First-principles data

Within DFT (r2SCAN), NbTiSb in P4/nmm, No. 129 is found to have an average DOS within approximately ±0.2 eV of the Fermi level of 0.506 states/eV per atom.
Within DFT (r2SCAN), tellurium on the niobium site (Te_{Nb}) in ilmenite lithium metaniobate (1 in 8) is found to have a cell length a of 5.230 Å, a length of lattice vector c of 14.22 Å, an average nearest-neighbor distance at the 6-coordinate dopant site of 2.040 Å and a relative change in volume per atom of 0.756 %.
ordered SrCuSc0.5Al0.5N in Imma, No. 74 was studied in DFT (r2SCAN), where its average DOS within approximately ±0.4 eV of the Fermi level equals 0.243 states/eV per atom and its formation energy referenced to the P4/nmm phases of SrCuAlN and SrCuScN equals -1.182 meV atom⁻¹.
Within SevenNet-0 (machine-learned potential), BaSeAsPO8 in Cm, No. 8 is found to have a formation energy from the elements of -1.68 eV per atom.
Scandium on the yttrium site (Sc_{Y}) in Ga4CuPt3Y2 in C222, No. 21 (1 in 6) was studied in hybrid DFT (HSE06) (remark: doubtful: the cells may differ in a second way, such as a distortion that only some of them made, so their differences needn't come from the stated change), where its average DOS within approximately ±0.4 eV of the Fermi level equals 0.396 states/eV per atom.
Within r²SCAN+SOC, IrCa6Sr2 in Fm-3m, No. 225 (remark: doubtful) is found to have an average DOS within approximately ±0.2 eV of the Fermi level of 0.735 states/eV per atom.
A thin film exposing the (110) face of ZnCo2Si (about 11 Å thick (on the ordered crystal's own axes), with Ir for the outermost Co) was studied in DFT (r2SCAN), where its average DOS within approximately ±0.2 eV of the Fermi level equals 0.494 states/eV per atom.
Within BEEF-vdW, a neutral nitrogen interstitial defect (N_{i}) in Ag3BaSb2 in P-1, No. 2 (24-atom cell, from the pure elements) (remark: doubtful: it includes the strain energy of another functional's geometry) is found to have a formation energy of 1.30 eV.
A neutral La vacancy (site 2 of 3) in SrMg6La5 in C2/m (24-atom cell, from the pure elements) was studied in r²SCAN+SOC (remark: doubtful: it includes the strain energy of another functional's geometry), where its formation energy equals 1.78 eV.
Within DFT (r2SCAN), the (11-20) surface of ThCu2P2 in P-3m1 (5.9 Å film) is found to have a CBM depth below vacuum of 3.50 eV.
Within HSE03, a sheet of 2H-VSe2 in P63/mmc (1 layer) (remark: doubtful: this k-mesh is coarse for a metal) is found to have a CBM depth below vacuum of 5.42 eV.
GaAuMg2Sr in I4mm, No. 107 was studied in DFT (r2SCAN), where its formation energy from the elements equals -0.51 eV per atom.
Within GLLB-SC, BaSrSbI in R3m is found to have an average electron effective mass of 0.45 m0.
ordered Hg0.4Zn0.6Te in Cm, No. 8 was studied in hybrid DFT (HSE06), where its computed minimum vertical band gap equals 1.092 eV.
Within DFT (r2SCAN), ordered NaAl0.25Ga0.75PH in Cm, No. 8 (remark: doubtful) is found to have an average electron effective mass of 0.44 m0.
Cu substituting for Co in NaH3Co2Mo2O10 in C2/m (1 in 4) was studied in optPBE-vdW (remark: doubtful: it includes the strain energy of another functional's geometry), where its substitutional energy equals 0.41 eV.